Computed values

* ZrRhIr2PdAu [C2/m], (001) surface: DFT (r2SCAN) (remark: on (001), next to Au and Pd) E_ads(dissociated H2O, adjacent fragments, r2SCAN) 0.97 eV
* hexagonal Ru3W(0001) [P63/mmc]: DFT (r2SCAN) (remark: on (0001), next to Ru and W) E_ads(dissociated H2O, adjacent fragments, r2SCAN) -1.50 eV
* tetragonal Co5FeGe2(100) [P4/mmm]: DFT (r2SCAN) (remark: on the FeCo2Ge side of (100), next to Co and Fe) E_ads(dissociated H2O, adjacent fragments, r2SCAN) -0.79 eV
* Zr9Au4C6 [R-3m], (0001) surface: DFT (r2SCAN) (remark: on (0001), O next to Au, H to Au and Zr) E_ads(dissociated H2O, adjacent fragments, r2SCAN) 0.46 eV